DFT results

r²SCAN gives Ga9Fe2La3 (Immm) an E_form of -0.49 eV per atom.
r²SCAN predicts that LaWMoSi2C (Pmmm) has an E_form of -0.47 eV per atom.